Simulation summary

* rhombohedral KNaScInO<sub>4</sub> (R3m, No. 160), wavelength: 248, thickness: 2000, diameter: 50, bias: 3, gap: HSE06, bands: semilocal: a photodiode's simulation (drift-diffusion, with HSE06's gap and AMSET on r2SCAN's bands) bandwidth (BW) as a photodiode 4.24 GHz, QE at 248 nm 100 %, bandwidth-efficiency product 4.24 GHz, saturation photocurrent density 436.3 A/cm²